Compound; Symmetry; System; Functional; Remark; Result
RhPdAgIn; F-43m; (110) surface, 4.5 Å film; DFT (PBEsol); -; WF 4.7 eV
Cs2TiF4Cl2 (010) surface; C2/m, No. 12; d_slab = 3.4 Å; r2SCAN meta-GGA; doubtful: it includes the strain energy of another functional's geometry; surface formation energy 0.1 J/m²
CrAl8; I4/mmm; (001) surface, 7.8 Å film; r2SCAN meta-GGA; -; WF 4.4 eV
CsTe; Pbam, No. 55; Bi-on-Te substitution (Bi(Te)), 1 in every 16 substituted; r2SCAN meta-GGA; -; "net magnetic moment of the simulation cell (spin only) 1 Bohr magnetons; largest on-site spin moment 0.297 Bohr magnetons"